First-principles data

Formula  Space group  Case  Functional  Remark  Result
MoTe$_4$Zr  P2$_1$/m  -  vdW-DF  -  mean density of states in a window of roughly ±0.4 eV centred on E$_F$ 0.449 states/eV per atom
MgPb(100)  Pmma  film thickness 10.7 Å  DFT (PBEsol)  -  γ$_{surf}$ 0.5 J/m^2
CuCrBr4  P2/m  sheet, 1 layer  rVV10  -  mean density of states in a window of roughly ±0.2 eV centred on E$_F$ 0.582 states/eV per atom; electron spin polarization in an energy window around E$_F$ 89.57 %; maximum local spin moment 2.869 μB
MoN$_2$Zr(11$\bar{2}$0)  P$\bar{6}$m2  film thickness 7.4 Å  DFT (PBEsol)  -  mean density of states in a window of roughly ±0.2 eV centred on E$_F$ 0.715 states/eV per atom
fcc In  -  neutral oxygen interstitial, 27 atoms per supercell, pure elements as reference  DFT (PBEsol)  doubtful: it includes the strain energy of another functional's geometry  formation enthalpy -2.0 eV
BN  P$\bar{6}$m2  isolated sheet, 2-layer stack  DFT (PBEsol)  doubtful  VBM depth below vacuum 5.9 eV
CsCl-type AgZn  -  -  DFT (PBEsol)  doubtful  mean density of states in a window of roughly ±0.4 eV centred on E$_F$ 0.230 states/eV per atom
GeO$_4$Sn  Cmmm  indium at the germanium position, 1 of 4 replaced  r2SCAN+rVV10  -  ΔE$_{sub}$ 2.2 eV
Ga4C3  R-3m  (11-20) surface, 5.1 Å film  PET-OMAD-S (machine-learned potential)  -  γ$_{surf}$ 1.5 J/m^2
MoTi(010)  Cmmm  film thickness 11.6 Å  DFT-LDA  -  electron work function 4.8 eV
MnNb$_2$P$_2$Ti  Pmn2$_1$  -  MACE-MPA-0 (machine-learned potential)  -  Voigt–Reuss–Hill shear modulus 89.39 GPa; E$_{Hill}$ 230.8 GPa; maximum zone-centre vibrational frequency of the computational cell 452.0 cm^-1; isotropic Poisson ratio (VRH) 0.291; polycrystalline longitudinal sound velocity 6.641 km s⁻¹; polycrystalline transverse sound velocity 3.607 km s⁻¹
CdS$_2$SeZn$_2$  P3m1  gold at the zinc position (next to 3 S and 1 Se), 1 of 8 replaced  DFT (PBEsol)  -  lattice parameter along the a axis 3.976 Å; c-axis length 9.753 Å; mean dopant-site bond length (CN = 4) 2.485 Å; relative change in volume per atom 0.737 %
Nb4P4SeS3  C2  -  DFT (PBEsol)  -  avg. distance from Se to its 4 NNs 2.652 Å; avg. distance from S to its 4 NNs 2.593 Å
CsKO  F$\bar{4}$3m  neutral missing potassium atom, 48 atoms per supercell, pure elements as reference  DFT (PBEsol)  doubtful: it includes the strain energy of another functional's geometry  formation enthalpy 0.7 eV
Ca3MgF8  Pm-3m  -  DFT (PBEsol)  -  maximum zone-centre vibrational frequency of the computational cell 416.1 cm^-1
CGe$_2$Si$_3$  Cm  neutral missing silicon atom (site 3 of 6), supercell size: 36 atoms  DFT (PBE)  -  mean density of states in a window of roughly ±0.4 eV centred on E$_F$ 0.171 states/eV per atom